Simulation summary

| formula | space group | system | theory | remark | result |
|---|---|---|---|---|---|
| GeS2 | No. 43 | Co dopant on a Ge site (site 1 of 2), on 1 of 12 sublattice sites | r²SCAN | - | net spin moment of the cell 3 μB; largest spin moment on one atom 1.997 μB |
| wurtzite MgTe | No. 186 | Y dopant on a Mg site, on 1 of 24 sublattice sites | PBEsol | doubtful: the moment doesn't fit the electron count, so bands are partly filled on this k-mesh | net spin moment of the cell 0.750 μB; largest spin moment on one atom 0.270 μB |
| yavapaiite-type BaZrP2O8 | - | F dopant on an O site (site 3 of 3), on 1 of 24 sublattice sites | PBEsol | - | net spin moment of the cell 1 μB; largest spin moment on one atom 0.267 μB |
| Na3ScF6 | P21/c | Cd substituting for Sc, 1 in 4 | r²SCAN+D3(BJ)-ATM | - | net spin moment of the cell 1 μB; largest spin moment on one atom 0.202 μB |
| LaCrP2O8 | No. 147 | neutral Cr antisite on the P site, 36-atom supercell | mTASK | - | net spin moment of the cell 10 μB; largest spin moment on one atom 3.067 μB |
| O2I | P21/c | neutral I vacancy (4-fold site), 24-atom cell | r²SCAN+D4 | - | net spin moment of the cell 1 μB; largest spin moment on one atom 0.308 μB |
| Cs2AuMnBr6 | No. 139 | neutral Cs self-interstitial, 30-atom supercell | r²SCAN | - | net spin moment of the cell 13 μB; largest spin moment on one atom 4.234 μB |
| PbTiO3 | No. 11 | Sb dopant on a Pb site, on 1 of 6 sublattice sites | r²SCAN | - | net spin moment of the cell 1 μB; largest spin moment on one atom 0.362 μB |
| Ca3UO6 | No. 148 | Sc dopant on a Ca site, on 1 of 12 sublattice sites | PBEsol | - | net spin moment of the cell 1 μB; largest spin moment on one atom 0.227 μB |
| AgCNS | No. 58 | Se dopant on a N site, x_Se = 12.5% | LDA | - | net spin moment of the cell 1.001 μB; largest spin moment on one atom 0.299 μB |
| LuF3 | Pm-3m | neutral Lu vacancy, 32-atom cell | r²SCAN+D3(BJ)-ATM | - | net spin moment of the cell 3 μB; largest spin moment on one atom 0.474 μB |
| orthorhombic CuGeO3 | - | Pt dopant on a Ge site, on 1 of 8 sublattice sites | rVV10 | not the ground state | net spin moment of the cell 4 μB; largest spin moment on one atom 0.607 μB |
| U3Pd3Sb4 | I-43d | Si substituting for Sb, 12.5% Si | PBEsol | - | net spin moment of the cell 11 μB; largest spin moment on one atom 1.827 μB |
| double perovskite Sr2AlTaO6 | Fm-3m | In substituting for Sr, 25% In | LDA | doubtful | net spin moment of the cell 0.261 μB; largest spin moment on one atom 0.122 μB |
| KMnCO3F | No. 188 | Cr dopant on a Mn site, on 1 of 6 sublattice sites | PBEsol | not the ground state | net spin moment of the cell 29 μB; largest spin moment on one atom 4.241 μB |
| HfV3O8 | Cm | neutral V vacancy (site 2 of 3), 36-atom cell | HSE12s | - | net spin moment of the cell 4 μB; largest spin moment on one atom 0.864 μB |
| Hf2MoO6 | No. 2 | W dopant on a Mo site, on 1 of 4 sublattice sites | HSE06 | - | net spin moment of the cell 8 μB; largest spin moment on one atom 1.594 μB |
| Cd5ZnSe6 | No. 156 | neutral Zn antisite on the Se site (site 5 of 6), 36-atom supercell | HLE16 | - | net spin moment of the cell 1.993 μB; largest spin moment on one atom 0.232 μB |
| MnC4N6 | No. 136 | B dopant on a C site, x_B = 12.5% | vdW-DF2 | not the ground state | net spin moment of the cell 9 μB; largest spin moment on one atom 4.419 μB |
| hexagonal HgO | - | Co dopant on a Hg site, x_Co = 16.7% | PBEsol+SOC | - | net spin moment of the cell 3.025 μB; largest spin moment on one atom 2.497 μB; largest orbital moment on one atom, in size 0.129 μB |
| double perovskite Ca2OsInO6 | - | neutral Ca antisite on the In site, 40-atom supercell | r²SCAN+D3(BJ)-ATM | not the ground state | net spin moment of the cell 11 μB; largest spin moment on one atom 1.500 μB |
| MnBiVO5 | No. 1 | Cu dopant on a Mn site, on 1 of 4 sublattice sites | r²SCAN+rVV10 | - | net spin moment of the cell 4 μB; largest spin moment on one atom 4.278 μB |
| MgAl2O4 | No. 141 | Mn dopant on a Mg site, on 1 of 4 sublattice sites | PBEsol | - | net spin moment of the cell 5 μB; largest spin moment on one atom 4.341 μB |
| delafossite YCuO2 | No. 166 | Si dopant on an O site, x_Si = 6.25% | PBEsol | - | net spin moment of the cell 2 μB; largest spin moment on one atom 0.325 μB |